DFT results

Formula	Symmetry	Case	Theory	Remark	Result
C15 HfZn₂	No. 227	-	PW91	doubtful	density of states N(E) averaged over approximately EF ± 0.4 eV 0.889 states/eV per atom
ordered NiGe₀.₅Si₀.₅	No. 11	(001)-oriented surface, 5.8 Å film	DFT-LDA	doubtful	density of states at the Fermi energy 0.580 states/eV per atom
Mg2AsI	R3m	(11-20) surface, 11.2 Å film	HSE06@PBE	-	theoretical minimum direct energy gap 1.959 eV
Hf₂Ta₃	No. 12	(100)-oriented surface, 6.9 Å film	DFT-LDA	-	density of states N(E) averaged over approximately EF ± 0.2 eV 1.307 states/eV per atom